Calculated properties

Q: What does rev-vdW-DF2//r2SCAN+rVV10 give for the reaction Ru(cymene)(chd) → C16H21Ru* + H* (by C-H scission; Ru(cymene)(chd) = (1,3-cyclohexadiene)(p-cymene)ruthenium) on clean ruthenium (0001) surface (surface cell area 1.01 nm²) (remark: r2SCAN+rVV10 missed its lab check on barriers; a higher saddle may lie on the way; crowded by its periodic images; the adsorbed molecule has a nearly broken bond)?
A: The activation energy from the adsorbed state is 0.91 eV.